DFT results

compound, case, method, remark, "E_rem, lowest value among the sites found, any ligands sourced from the surface [eV]"
reconstructed clean C54-TiSi2(001) after adsorption of 11.5 Br per nm², "removal of one surface atom as TiBr3(g), 1.57 nm² surface cell", r²SCAN+rVV10, "not checked against measurements; a rebuilt layer, which a real surface needn't reach; an upper bound", 1.85
bare SrO-terminated tetragonal SrTiO3(001) after adsorption of 7.4 HF per nm², "removal of one surface atom as H2O(g), 1.21 nm² surface cell", RPBE//r²SCAN+rVV10, "not checked against measurements; a rebuilt layer, which a real surface needn't reach; an upper bound", 0.45
pristine GaN(10-10) after adsorption of 4.1 HBr/nm², "removal of one surface atom as NH3(g), 0.99 nm² surface cell", RPBE//r²SCAN+rVV10, not checked against measurements; an upper bound, 4.65
"H-covered GaAs(110) at a coverage of 8.9 H atoms/nm², starting from the clean surface", "removal of one surface atom as GaH(g), 1.35 nm² surface cell", RPBE//r²SCAN+rVV10, not checked against measurements; an upper bound, 3.19
"fluorinated anatase TiO2(101), with 5.2 terminal F and 5.2 bridging F per nm², after adsorbing 3.4 HF per nm²", "removal of one surface atom as TiF4(g), 1.16 nm² cell", rev-vdW-DF2//r²SCAN+rVV10, "not checked against measurements; a rebuilt layer, which a real surface needn't reach; an upper bound", 2.39
"diamond(111), with one H on each top C atom, after replacing 4.6 H per nm² by Cl", "removal of one surface atom as CCl(g), 0.88 nm² surface cell", r²SCAN+rVV10, not checked against measurements; an upper bound, 9.93
"Ge(100)-(2×1), with one H on each dimer atom, after adsorbing 1.6 O per nm²", "removal of one surface atom as GeH(g), 1.28 nm² cell", rev-vdW-DF2//r²SCAN+rVV10, "not checked against measurements; a rebuilt layer, which a real surface needn't reach; an upper bound", 4.65
rearranged bare monoclinic ZrO2(001) after replacement of 5.6 O/nm² with 2 Cl each, "removal of one surface atom as ZrCl4(g), 1.07 nm² surface cell", RPBE//r²SCAN+rVV10, "not checked against measurements; a rebuilt layer, which a real surface needn't reach; an upper bound", 0.63
"O-covered ZrN(100) at a coverage of 1.2 O atoms/nm², starting from the clean surface", "removal of one surface atom as ZrO(g), 0.84 nm² surface cell", RPBE//r²SCAN+rVV10, "not checked against measurements; a rebuilt layer, which a real surface needn't reach; an upper bound", 6.22
"initially bare TaN(100) in its cubic phase, after Cl-for-N substitution of 2.6 N per nm² at 3 Cl per N", "removal of one surface atom as TaCl(g), 0.77 nm² surface cell", RPBE//r²SCAN+rVV10, not checked against measurements; an upper bound; r2SCAN+rVV10's magnetism here may be an artefact; the starting surface has a lower form, 6.29
"W(110)-(2×1)-O (0.5 ML, threefold hollow sites) after adsorption of 10.6 Cl atoms/nm²", "removal of one surface atom as WCl5(g), 1.13 nm² surface cell", rev-vdW-DF2//r²SCAN+rVV10, "not checked against measurements; a rebuilt layer, which a real surface needn't reach; an upper bound", 0.14
originally bare (1-102) face of alpha-Al2O3 with 1.6 oxygen atoms removed per square nanometer and 2 Br put in place of each, "removal of one surface atom as AlBr3(g), 1.22 nm² surface cell", RPBE//r²SCAN+rVV10, "not checked against measurements; a rebuilt layer, which a real surface needn't reach; an upper bound", 2.40
initially bare hexagonal La2O3(0001) after adsorption of 5.8 HBr per nm², "removal of one surface atom as LaBr3(g), 1.20 nm² surface cell", rev-vdW-DF2//r²SCAN+rVV10, "not checked against measurements; a rebuilt layer, which a real surface needn't reach; an upper bound", 5.48
"initially bare 4H-SiC(11-20), after adsorbing 7.5 HF per nm²", "removal of one surface atom as SiF(g), 1.07 nm² cell", HSE06//r²SCAN+rVV10, not checked against measurements; an upper bound, 9.05
"Ru(10-10) surface carrying 4.4 adsorbed hydrogen atoms per nm², with no termination before adsorption", "removal of one surface atom as Ru(g), 0.92 nm² surface cell", rev-vdW-DF2//r²SCAN+rVV10, not checked against measurements; an upper bound; its electronic state is in doubt; r2SCAN+rVV10's magnetism here may be an artefact, 8.25